Simulation summary

formula & space group & method & atomic volume [Å³ per atom] \\
\hline
RaPo & Fm$\bar{3}$m & r²SCAN+rVV10 & 49.6 \\